Within r2SCAN ΔSCF, a Zn atom (neighbours O at 1.92, 2.00 and 2.01 Å; H at 1.75 Å; nearest metal In at 2.96 Å; 1.75 Å from the defect) at interstitial H (charge -1; as H on metal; nearest metals Zn at 1.7 Å, In at 2.1 Å, Zn at 2.9 Å, Ga at 3.0 Å and In at 3.2 Å) in InGaZnO4 in the amorphous state (remark: not checked against measurements; a learned potential made the glass; usually not the lowest form at this charge; includes a lasting rearrangement of the glass; without the cell's charged background, about 0.2 eV higher per unit of positive charge) is found to have a ΔBE(Zn 2p) relative to the Zn mean in the defect-free film of 0.17 eV.